crystal, space group, system, theory, remark, isotropic component of the ¹⁷⁷Hf hyperfine tensor [MHz], ¹⁷⁷Hf dipolar HFC A_dip (A∥ = A_iso + 2A_dip) [MHz]
HfO2, Pca2_1, "aluminum dopant on a hafnium site, charge 0, spin 1/2, about C1 symmetry, nucleus: Hf with 7 O at 2.01 to 2.36 Å, 2.36 Å from the atom with the most spin", DD-PBE0 on HSE06 geometries, "a lower, rearranged state exists; the electron may be partly the host's own; the isotropic part lacks core polarization", -9.31, 0.10